## Y2ZrInN (P4/mmm, #123)
r2SCAN meta-GGA results
ΔHf: -1.07 eV/atom

## YRh3As (I4mm)
r2SCAN meta-GGA results
ΔHf: -0.77 eV/atom

## Ba2Zn2Sn (Cmmm, #65)
r2SCAN meta-GGA results
ΔHf: -0.39 eV/atom

## C8H15NO6 (P21, #4)
r2SCAN+rVV10 results
ΔHf: -0.48 eV/atom